When V_{Th}× in K2ThSnSe4 in P2/m (calculated in a cell of 32 atoms) is calculated with r2SCAN, the calculated widest gap near the Fermi level is 1.413 eV and the calculated gap between filled and empty levels is 0.771 eV.
We ran HSE06 on V_{O}× (site 1 of 2) in La3LuO6 in R-3 (calculated in a cell of 40 atoms) and found that its calculated widest gap near the Fermi level is 3.692 eV and its calculated gap between filled and empty levels is 1.617 eV.
When V_{As}× in BeSnPAs in Cc (calculated in a cell of 32 atoms) is calculated with SCAN+rVV10, the calculated widest gap near the Fermi level is 0.556 eV and the calculated gap between filled and empty levels is 0.000 eV.
We ran WC on V_{Pb}× (site 1 of 2) in SrPb3S4 in Cmmm (calculated in a cell of 32 atoms) and found that its calculated widest gap near the Fermi level is 0.795 eV and its calculated gap between filled and empty levels is 0.000 eV.